rVV10 gives monoclinic TiSnS3Se (Pm, #6) a volume of 23 Å³/atom.